Computed values

Calculations on PtAu in Pm-3m with r²SCAN+SOC yield a density of states within about 0.2 eV of the Fermi level of 0.685 states/eV per atom.
With SevenNet-0 (machine-learned potential), we obtain for GeTiO$_{4}$ in Cc (+2% biaxial strain parallel to (100), zero out-of-plane strain) an energy relative to the unstrained cell of 1.868 meV/atom and a mean in-plane stress, positive in tension of 0.773 GPa.
With PBEsol, we obtain for Mg4SSeTe2 in Cm, No. 8 a volume of 29 Å³ per atom.
With PBEsol, we obtain for WPt2Cu in P4/mmm a bulk modulus of 258 GPa.
With HISS, we obtain for Na$_{2}$InGaTe$_{4}$ in I-4 a calculated smallest direct gap of 2.509 eV.
Calculations on Ba$_{2}$ZrS$_{2}$Te$_{2}$ in I4/mmm with r2SCAN yield a calculated band gap of 0.3 eV.
With HISS, we obtain for La$_{2}$Y$_{2}$Pt$_{2}$O in I4/mmm a calculated band gap of 0.0 eV.
In the lab, CaWO4 (I41/a) shows a thermal conductivity of 4.6 W/(m K) (single crystal). Calculations on CaWO4 in I41/a with PET-OMAD-S (machine-learned potential) yield a mean lattice thermal conductivity at 300 K of 2.088 W/(m K), a lattice thermal conductivity across the c axis at 300 K of 2.231 W/(m K), a lattice thermal conductivity along the c axis at 300 K of 1.802 W/(m K) and a mean lattice thermal conductivity at 300 K with a single isotope of each element of 2.093 W/(m K).
With AK13, we obtain for ZnAlSbTe in R3m (uniaxial [1-100] strain of +1%) a calculated smallest direct gap of 2.086 eV.
Calculations on Ti$_{2}$InSi in P4/mmm with LAK yield a formation energy of -0.3 eV per atom.
Calculations on ZrPt$_{2}$S$_{2}$Te$_{4}$ in P3m1 (+0.75% equibiaxial strain in (0001)) with r²SCAN+rVV10 yield a lattice constant a of 3.871 Å, a lattice constant c of 16.86 Å, a density of 8.010 g/cm³, a mean distance to the nearest neighbour of 2.674 Å, a shortest distance from Zr to its first shell of neighbours of 2.885 Å and a longest distance from Zr to its first shell of neighbours of 2.886 Å.
Calculations on Ga$_{2}$AlAs$_{3}$ in P3m1 (+3.6% equibiaxial strain in (0001)) with PBEsol (remark: without LO-TO splitting) yield a highest zone-center phonon of 359 cm⁻¹.